Rb2BaZn2S4 in C2/m
functional: DFT (r2SCAN)
remark: without LO-TO splitting
maximum zone-center phonon frequency (no LO-TO splitting): 324 cm^-1

Zr4MnPd3 in P4/mmm
functional: HISS
density of electronic states g(E) within roughly 0.2 eV on either side of the Fermi level: 0.614 states/eV per atom

Zr-Ir compound ZrIr7 in Fm-3m, uniaxial strain ε = +2% along [110]
functional: DFT (r2SCAN)
volume: 15.0 A^3/atom

Pb4CdS2Se3 in R-3m
functional: DFT (r2SCAN)
Debye temperature Θ_D from the average sound velocity: 197.4 K

CdGeI4 in C2/m, external pressure of 4 GPa
functional: r²SCANh
computed bandgap: 2.43 eV

Nb3Au in Pm-3n, +3% biaxial strain in the (111) plane
functional: DFT-PBEsol
density of electronic states g(E) within roughly 0.2 eV on either side of the Fermi level: 1.359 states/eV per atom
energy relative to the unstrained structure: 18.05 meV atom⁻¹
avg. in-plane stress (+ = tension): 6.021 GPa

C16H4Cl4As4 in P-1
functional: rVV10
formation energy per atom: 0.17 eV per atom

cobalt arsenide (Co3As) in Pm-3n
functional: DFT-PBEsol
volume: 11.3 A^3/atom